{"compound": "GeSiO4", "space_group": "Pmmm", "method": "r²SCAN", "lattice constant a [Å]": 2.770, "length of lattice vector b [Å]": 6.079, "unit-cell edge length c [Å]": 6.095}
{"compound": "Hf2Ni2Zn3", "space_group": "C2/m", "system": "(100) surface, 12.3 Å film", "method": "HSE", "remark": "doubtful: it includes the strain energy of another functional's geometry", "surface energy [J/m²]": 1.98}
{"compound": "intermetallic Ca4MgIn3", "space_group": "R-3m", "system": "germanium atom occupying an indium lattice site (Ge_In) (14-fold site), 1 in 12", "method": "r²SCAN", "DOS near E_F (about ±0.4 eV) [states/eV per atom]": 0.435}
{"compound": "titanium rhodium germanide TiRhGe", "system": "(11-20) slab, about 9 Å thick (on the ordered crystal's own axes), with Ir for the outermost Rh", "method": "HSE", "WF [eV]": 4.55}
{"compound": "magnesium cadmium zinc oxide MgCdZnO3", "space_group": "C2/m", "system": "neutral zinc-on-cadmium antisite defect (Zn_Cd), 36-atom cell", "method": "HSE", "theoretical largest E_g near the Fermi energy [eV]": 2.241, "theoretical electronic gap between occupied and empty levels [eV]": 2.241}
{"compound": "CsCNSe(1 0 0)", "space_group": "Pnma", "system": "8.1 Å film", "method": "GGA-PBEsol", "surface energy [J/m²]": 0.12}
{"compound": "titanium ruthenium oxide TiRuO3", "space_group": "R-3", "method": "DD-RSH-CAM", "theoretical largest E_g near the Fermi energy [eV]": 1.908, "theoretical electronic gap between occupied and empty levels [eV]": 1.908}
{"compound": "Cd6HgSe3Te4", "space_group": "Imm2", "system": "S substituting for Te (site 1 of 4), 1 in 8", "method": "HSE", "theoretical largest E_g near the Fermi energy [eV]": 1.006, "theoretical electronic gap between occupied and empty levels [eV]": 1.006}
{"compound": "In3Sn", "space_group": "P4/mmm", "system": "neutral B interstitial, 32-atom cell", "method": "HSE", "DOS near E_F (about ±0.4 eV) [states/eV per atom]": 0.414}
{"compound": "HfMoO5", "space_group": "Pm", "method": "PET-MAD-S 1.6 (machine-learned potential)", "ω_max(Γ) of the simulation cell [cm-1]": 1017}
{"compound": "palladium copper germanide Pd6Cu5Ge", "space_group": "Cmmm", "system": "(0 1 0) slab, 6.3 Å film", "method": "BEEF-vdW", "remark": "doubtful: it includes the strain energy of another functional's geometry", "surface energy [J/m²]": 1.36}
{"compound": "SnSbSe3", "space_group": "R-3", "method": "r2SCAN0", "remark": "doubtful: the run may have ended in a false, metastable or unconverged electronic or spin state", "theoretical E_g [eV]": 0.23}
{"compound": "ordered Fe3Al0.5Ga0.5Si2", "space_group": "P6/mmm", "method": "PET-OMat-S (machine-learned potential)", "ΔH_f [eV atom⁻¹]": -0.32}
{"compound": "AlB2-type VB2", "system": "tungsten atom occupying a vanadium lattice site (W_V), 1 in 8", "method": "BEEF-vdW", "substitution energy E_sub [eV]": 1.78}
{"compound": "rubidium strontium chloride RbSrCl3", "space_group": "Pnma", "system": "(0 0 1) slab, 3.8 Å film", "method": "HISS", "VBM depth below vacuum [eV]": 7.61}
{"compound": "Co5Pd3", "space_group": "Amm2", "method": "SevenNet-0 (machine-learned potential)", "average volume per atom [Å³/atom]": 12.9}
{"compound": "BiSbV2O8", "space_group": "Pnc2", "method": "r²SCAN", "remark": "doubtful: the cell and its end members may not have kept one structure", "mixing enthalpy with respect to Pbcn BiVO4 and Pbcn SbVO4 [meV atom⁻¹]": -5.613}
{"compound": "intermetallic IrAg2CuAl4", "space_group": "P3m1", "system": "neutral oxygen in an interstitial position (O_i), 32-atom cell", "method": "LDA", "DOS near E_F (about ±0.4 eV) [states/eV per atom]": 0.274}
{"compound": "ordered PbSbO2I0.5Cl0.5", "space_group": "Amm2", "method": "PBE0", "average volume per atom [Å³/atom]": 21.1}
{"compound": "intermetallic Pd2AuBi4(10-11)", "space_group": "R-3m", "system": "7.8 Å film", "method": "r2SCAN+SOC", "DOS near E_F (about ±0.2 eV) [states/eV per atom]": 0.314}
{"compound": "tantalum manganese germanide TaMn2Ge", "space_group": "Fm-3m", "method": "PBEsol+DMFT", "theoretical E_g [eV]": 0.00}
{"compound": "lanthanum aluminum silicide LaAl2Si2", "space_group": "P-3m1", "system": "neutral aluminum-on-silicon antisite defect (Al_Si), 45-atom cell, from the pure elements", "method": "r2SCAN+SOC", "E_form [eV]": 0.85}
{"compound": "tantalum telluride Ta3Te4", "space_group": "P63/m", "system": "(0001) slab, 8.9 Å film", "method": "r²SCAN", "theoretical E_g [eV]": 0.00}
{"compound": "YFeIn5", "space_group": "P4/mmm", "system": "neutral B interstitial, 28-atom cell", "method": "r²SCAN", "largest atomic shift in the host crystal [Å]": 0.352}